When Cs2HfTe3 in Cmcm is calculated with r²SCAN+rVV10, the energy offset between the first and second valence bands is 0.08 eV. We ran DFT (r2SCAN) on Ca11AlP9 in Iba2 and found that its energy offset between the first and second valence bands is 0.07 eV. When CuAlGe2S6 in C2/c is calculated with DFT (r2SCAN), the energy offset between the first and second valence bands is 0.18 eV. When CsSrYBr6 in P-31c is calculated with r²SCAN+rVV10, the energy offset between the first and second valence bands is 0.00 eV. When Na3P3O6N3H3·H2O in C2 is calculated with DFT (r2SCAN), the energy offset between the first and second valence bands is 0.05 eV. When RbErP2Se7 in C2 is calculated with r²SCAN+rVV10, the energy offset between the first and second valence bands is 0.11 eV. We ran r²SCAN+rVV10 on Cs2NaGaCl6 in P-3m1 and found that its energy offset between the first and second valence bands is 0.01 eV. When K2SrCuCl5 in Cmc21 is calculated with r²SCAN+rVV10, the energy offset between the first and second valence bands is 0.00 eV. We ran DFT (r2SCAN) on SrCa5O6 in C2/m and found that its energy offset between the first and second valence bands is 0.00 eV. We ran r²SCAN+rVV10 on Se3S2 in Cc and found that its energy offset between the first and second valence bands is 0.02 eV. We ran DFT (r2SCAN) on LiRa4Bi3O12 in Im-3m and found that its energy offset between the first and second valence bands is 0.00 eV. We ran r²SCAN+rVV10 on Pa2OBr8 in Immm and found that its energy offset between the first and second valence bands is 0.01 eV. We ran r²SCAN+rVV10 on C14H8N6S2 in P-1 and found that its energy offset between the first and second valence bands is 0.08 eV. When elpasolite K2LiScF6 in Fm-3m is calculated with DFT (r2SCAN), the energy offset between the first and second valence bands is 0.00 eV. When YHO in R-3m is calculated with DFT (r2SCAN), the energy offset between the first and second valence bands is 0.89 eV. When K2PtH4 in P42/mnm is calculated with DFT (r2SCAN), the energy offset between the first and second valence bands is 0.00 eV. When Pb4SnPoS4 in R3m is calculated with r²SCAN+rVV10, the energy offset between the first and second valence bands is 0.44 eV. We ran DFT (r2SCAN) on Li2PbMgCl6 in R3 and found that its energy offset between the first and second valence bands is 0.60 eV. When Li(H2Se)(SeH) in C2/m is calculated with r²SCAN+rVV10, the energy offset between the first and second valence bands is 0.00 eV. When KNaGeF6 in Pnma is calculated with DFT (r2SCAN), the energy offset between the first and second valence bands is 0.00 eV. When BaGa2Te4 in P4/nbm is calculated with r²SCAN+rVV10, the energy offset between the first and second valence bands is 0.00 eV. We ran r²SCAN+rVV10 on GeH3SCl3 in Cm and found that its energy offset between the first and second valence bands is 2.31 eV. When C2H3F2NO in P21/c is calculated with r²SCAN+rVV10, the energy offset between the first and second valence bands is 0.00 eV. We ran DFT (r2SCAN) on Rb2HgF4 in I4/mmm and found that its energy offset between the first and second valence bands is 0.17 eV.